Computed values

Crystal & System & Theory & Remark & Log10 of the rate of crossing the barrier in s⁻¹ (from the gas at 1 Torr, per free site, 25 °C) & Log10 of the rate of crossing the barrier in s⁻¹ (from the gas at 1 Torr, per free site, 250 °C) & Log10 of the rate of crossing the barrier in s⁻¹ (from the gas at 1 Torr, per free site, 600 °C) & Log10 of the rate constant of crossing the barrier in s⁻¹ (from the adsorbed state, 25 °C) & Log10 of the rate constant of crossing the barrier in s⁻¹ (from the adsorbed state, 250 °C) & Log10 of the rate constant of crossing the barrier in s⁻¹ (from the adsorbed state, 600 °C) \\
\hline
Si$_{0.5}$Ge$_{0.5}$(100) with coadsorbed OH (on every dimer Si) and H (on every dimer Ge) in an alternating-side pattern along the row & etch step (*Ge)(*GeH)(*Si)Si(OH) + HCl(g) → (*Ge)(*GeH)(*Si)SiCl + H2O(g) (HCl replacing OH), reacting Si initially bonded to O (1.66 Å), Si (2.36 Å), Ge (2.40 Å) and Ge (2.47 Å), breaking the 1.66 Å bond, cell area 1.22 nm² & transition-state theory on HSE06-D3(BJ)//r2SCAN+rVV10 & r2SCAN+rVV10 missed its lab check on barriers; one random arrangement of the alloy & -5.6 & -2.3 & -0.5 & -3.0 & 3.5 & 6.9 \\